m-hafnium dioxide, Lu_Hf-Zr_Hf pair, charge 0, spin 1/2, about C1 symmetry, nucleus: Hf with 7 O at 2.04 to 2.20 Å, 2.11 Å from the atom with the most spin by PBEsol on HSE06 geometries (remark: the isotropic part lacks core polarization) => isotropic hyperfine coupling constant of ¹⁷⁷Hf -13.1 MHz, ¹⁷⁷Hf dipolar HFC A_dip (A∥ = A_iso + 2A_dip) -0.36 MHz